Computed values

At the RPBE//rev-vdW-DF2 level, the reaction SiH4* → SiH3* + H* on Si-terminated C54-TiSi2(111) precovered with 3.9 (Cp) per nm² (1.82 nm² cell) (remark: the layer has a lower arrangement that the search missed; the saddle has no imaginary mode on a rigid slab; the barrier may be too low, as DFT didn't follow the whole path; the reactant is unbound in this method, so this means little) shows an activation energy from the adsorbed reactant of 1.61 eV.

At the RPBE//rev-vdW-DF2 level, Al–N(CH3)2 bond scission in adsorbed Al(N(CH3)2)2(EtCp) giving Al(N(CH3)2)(EtCp)* + N(CH3)2* on Ni2Al3(10-11) with Al termination (remark: an adsorbate's ring lies on the surface, and has nearly left its metal; the barrier may be far too high, as the path may not begin at the reactant's lowest pose) shows an activation energy from the adsorbed reactant of 0.80 eV.

At the optB88-vdW//rev-vdW-DF2 level, (CH3)3CNH2(a) → CH3C(CH2)(CH3)NH2(a) + H(a) on Ir(111) precovered with 1.9 hexafluoroacetylacetonato ligands/nm² (1.61 nm² cell, hfac: hexafluoroacetylacetonate) (remark: the same calculation in rev-vdW-DF2 missed its lab check on clean surfaces' barriers) shows an activation energy from the adsorbed reactant of 0.71 eV.

At the optB88-vdW//rev-vdW-DF2 level, SiHCl3* dissociation to SiCl3* + H* on the (110) face of Si-terminated Mo3Si carrying 3.7 PF3 per nm² (simulation cell of 1.35 nm² in the surface plane) (remark: the same calculation in rev-vdW-DF2 missed its lab check on clean surfaces' barriers) shows an activation energy from the adsorbed reactant of 0.50 eV.